nitrogen substituting for oxygen in amorphous InGaZnO₄ generated with a cooling rate of 270 K/ps, oxygen position formerly bound to gallium (1.82 Å) and indium (2.13, 2.18 Å), electron chemical potential at the CBM, atomic references ½N₂ and ½O₂ by HSE06 (relaxed in HSE06) (remark: a learned potential made the glass; not checked against measurements, and a related check on crystals missed; one site in one model) → formation energy (charge +1) 5.51 eV, formation energy (charge 0) 4.51 eV, formation energy (charge -1) 4.03 eV
N on O's site in amorphous In2O3, at an O site originally bonded to In at 2.12 Å, In at 2.15 Å, In at 2.17 Å, In at 2.47 Å, Fermi level at the conduction band minimum, against ½N2 and ½O2 by DFT-r2SCAN (remark: a learned potential made the glass; not checked against measurements, and a related check on crystals missed; a single hole may be bound too weakly; one site in one model) → formation energy (charge 0) 4.60 eV
BCl adsorbed on Cu(111) by RPBE//rev-vdW-DF2 (remark: the same calculation in rev-vdW-DF2 missed its lab check) → formation energy (against BH3(g), HCl(g) and H2(g)) -0.83 eV
substitutional N at the O site in a-InGaZnO with In:Ga:Zn = 3:1:2, O site with O–In bonds of 2.07, 2.13 and 2.15 Å before defect formation, ε_F at the CBM, μ = ½E(N₂) and ½E(O₂) by DFT-r2SCAN (remark: a learned potential made the glass; not checked against measurements, and a related check on crystals missed; one site in one model; in a larger cell the conduction band may take its electrons) → formation energy (charge -1) 5.09 eV
O interstitial in an amorphous In-Zn mixed oxide (In:Zn = 1:1 by moles of metal), at a site where it rests at charge 0 as a peroxide ion, with O bonded to Zn at 1.98 Å, Zn at 2.10 Å, In at 2.62 Å, and O bonded to Zn at 2.03 Å, In at 2.11 Å, Fermi level at the conduction band minimum, against ½O2 by HISS (remark: a learned potential made the glass; not checked against measurements, and a related check on crystals missed; a single hole may be bound too weakly; one site in one model) → formation energy (charge -1) 0.60 eV
SiI₃(ads) on Mo(321) by optB88-vdW//rev-vdW-DF2 (remark: the same calculation in rev-vdW-DF2 missed its lab check; some starts fell apart, so it may be short-lived) → formation energy (against HI(g), SiH4(g) and H2(g)) -4.93 eV
Ir(EtCp) adsorbed on Al/Ir-terminated IrAl(110) by r²SCAN+rVV10//rev-vdW-DF2 (remark: the same calculation in rev-vdW-DF2 missed its lab check) → formation energy (against Ir(s), CH4(g) and H2(g)) 7.00 eV
amorphous indium gallium zinc oxide (In:Ga:Zn = 4:2:3 in atomic ratio) with interstitial fluorine, site occupied as fluoride at defect charge -1, F lying 2.23 and 2.25 Å from two In cations and 2.49 Å from one Zn, electron chemical potential at the CBM, ½F₂ reference state by HSE06 (relaxed in HSE06) (remark: a learned potential made the glass; not checked against measurements; one site in one model) → formation energy (charge -1) -2.42 eV
an O vacancy near the interface of amorphous Al2O3 on amorphous InGa3Zn2O8, 3.2 Å into the amorphous Al2O3 from interface 1, at a site bonded to 4 Al, Fermi level at the VBM of amorphous InGa3Zn2O8, against O2 molecules by DFT-HSE06 (remark: one site in one model; a lower structure may be missing; not checked against measurements) → formation energy (charge +2) -1.51 eV
an O vacancy near the interface of HfO2/SiO2 on Si(110), 4.8 Å into the amorphous HfO2 from interface 2, the first interface of SiO2 with HfO2, at a site bonded to 3 Hf, Fermi level at the VBM of Si, against O2 molecules by HISS (remark: one site in one model; not converged with the cell's size; a lower structure may be missing; not checked against measurements) → formation energy (charge +2) 4.38 eV
CH₃C(C)CH₂(ads) on Ni(111) by r²SCAN+rVV10//rev-vdW-DF2 (remark: the same calculation in rev-vdW-DF2 missed its lab check) → formation energy (against CH4(g) and H2(g)) 3.88 eV
N on O's site in amorphous In-Ga-Zn oxide (In:Ga:Zn = 1:1:4), at an O site originally bonded to Zn at 1.94 Å, Zn at 1.99 Å, Zn at 2.01 Å, Zn at 2.02 Å, Fermi level at the conduction band minimum, against ½N2 and ½O2 by DFT-r2SCAN (remark: a learned potential made the glass; not checked against measurements, and a related check on crystals missed; a single hole may be bound too weakly; one site in one model; may include the glass's own relaxation) → formation energy (charge 0) 4.29 eV
single H atom bound to the Si-terminated tetragonal MoSi₂(112) slab already carrying 9.7 F adatoms per nm², surface cell area 1.24 nm² by optB88-vdW//rev-vdW-DF2 (remark: the same calculation in rev-vdW-DF2 missed its lab check on clean surfaces; the surface itself rearranges; may include a further rebuilding of the surface) → formation energy (against H2(g)) -0.21 eV, change in adsorption energy from the clean surface (positive if weaker) 0.33 eV
amorphous indium gallium zinc oxide (In:Ga:Zn = 3:1:1 in atomic ratio) with interstitial fluorine, fluoride site at q = -1, F–In bond lengths 2.23, 2.34 and 2.53 Å, E_F at the CBM, referenced to ½F₂ by DD-PBE0 (remark: a learned potential made the glass; not checked against measurements; one site in one model) → formation energy (charge -1) -3.26 eV
interstitial H near the interface of amorphous SiO2 on amorphous InGaZnO4, 4.0 Å into the amorphous InGaZnO4 from interface 2, bonded to 1 O at charge +1, bonded to 1 Ga at charge -1, Fermi level at the VBM of amorphous InGaZnO4, against H2 molecules by DFT-HSE06 (remark: one site in one model; not checked against measurements) → formation energy (charge 0) 2.61 eV, formation energy (charge -1) 4.19 eV
N(CH3)2 adsorbed on Si/Ti-terminated C54-TiSi2(131) (axes a < b < c) by r²SCAN+rVV10//rev-vdW-DF2 (remark: the same calculation in rev-vdW-DF2 missed its lab check) → formation energy (against CH4(g), NH3(g) and H2(g)) 0.93 eV
Rh(acac) adsorbed on Rh(211), acac: acetylacetonate by RPBE//rev-vdW-DF2 (remark: the same calculation in rev-vdW-DF2 missed its lab check) → formation energy (against Rh(s), CH4(g), H2O(g) and H2(g)) 6.24 eV
N_O defect in a-In-Ga-O (In/Ga = 3/1), parent site O, CN = 4: Ga 1.85 Å, In 2.17 Å, In 2.31 Å, In 2.32 Å, Fermi level: CBM, references: ½N₂, ½O₂ by HISS (remark: a learned potential made the glass; not checked against measurements, and a related check on crystals missed; one site in one model) → formation energy (charge -1) 3.63 eV
RuH(PF3) adsorbed on Ru(0001) by RPBE//rev-vdW-DF2 (remark: the same calculation in rev-vdW-DF2 missed its lab check; a bond is so stretched that an adsorbate may be little more than its pieces; a ligand is bound by another atom than usual) → formation energy (against Ru(s), HF(g), PH3(g) and H2(g)) -1.18 eV
adsorbed CH₂CCHCC on Sc–Si-terminated ScSi(010) (lattice constants ordered c < a < b) by rev-vdW-DF2 (remark: this method missed its lab check) → formation energy (against CH4(g) and H2(g)) 6.62 eV
substitutional N at the O site in a-InGaZnO with In:Ga:Zn = 1:2:1, mean over 3 sites with 1 In + 1 Ga + 2 Zn around the defect's anion, Fermi level at the conduction band minimum, against ½N2 and ½O2 by DFT-HSE06 (remark: a learned potential made the glass; not checked against measurements, and a related check on crystals missed) → formation energy (charge -1) 3.52 eV
H_i near the Si₃N₄/Al₀.₂₅Ga₀.₇₅N interface, both polar faces of Al₀.₂₅Ga₀.₇₅N, 5.8 Å into the Al0.25Ga0.75N from interface 2, the N face, (000-1), of Al0.25Ga0.75N against Si3N4, bonded to 1 N at charge +1, bonded to 3 Al at charge -1, Fermi level at the VBM of Al0.25Ga0.75N, against H2 molecules by DFT-r2SCAN (remark: one site in one model; its depth differs with its charge; not checked against measurements) → formation energy (charge -1) 4.18 eV
SiCl₃ on δ-Ni₂Si(100), Ni-terminated, in the b < a < c axis setting by RPBE//rev-vdW-DF2 (remark: the same calculation in rev-vdW-DF2 missed its lab check) → formation energy (against HCl(g), SiH4(g) and H2(g)) -2.81 eV
N_O defect in a-In-Zn-O (In/Zn = 2/1), O position with first-shell Zn at 1.94, 2.03 Å and In at 2.19, 2.20 Å in the undefected host, E_F at the CB minimum, (1/2)N₂ and (1/2)O₂ as energy references by DD-PBE0 (remark: a learned potential made the glass; not checked against measurements, and a related check on crystals missed; one site in one model) → formation energy (charge +1) 5.50 eV, formation energy (charge -1) 3.97 eV